compound	space group	method	energy of formation [eV per atom]	lab value
SrAgH3	Pm-3m	r²SCAN	-0.28	-
rubidium tetrafluoroborate (RbBF4)	F-43m, no. 216	r²SCAN+rVV10	-3.24	RbBF4 (Pnma): formation enthalpy = -1880 kJ/mol
NaCl-type scandium monosulfide	-	r²SCAN	-2.11	formation enthalpy = -413 kJ/mol (NaCl type, 298 K)
Cl5PbPr	P-6m2, no. 187	r²SCAN+rVV10	-1.94	-
BaIn2Pd3	P6/mmm, no. 191	r²SCAN	-0.69	-
AgBGeSe4	Pc, no. 7	r²SCAN+rVV10	-0.21	-
LiSbSe2	C2/c, no. 15	HSE06	-0.69	-
PbSSeSn	P4/nmm, no. 129	rev-vdW-DF2	-0.53	-
magnesium thiogallate (MgGa2S4)	I-4, no. 82	r²SCAN	-1.08	-
Rh5Sn7	I4mm, no. 107	r²SCAN	-0.45	-
Ge3MnSe4	R3m, no. 160	r²SCAN+rVV10	-0.35	-
2H-tungsten sulfoselenide	-	optB86b-vdW	-0.72	-